First-principles data

clean TiN(100) surface, reaction [C7H8N]* + MoCl5 → Cl* + [C7H8N]MoCl4 at a full inhibitor layer of p-toluidine (bound by toluidine → C7H8N* + ½ H2; 5.6 per nm²), slab cell with a surface area of 1.78 nm² by r2SCAN+rVV10 (remark: not checked against measurements; from a constrained structure, not a true saddle; the adsorbed precursor is ionized, so this holds only at about one per cell) → energy barrier with respect to the adsorbed state 8.02 eV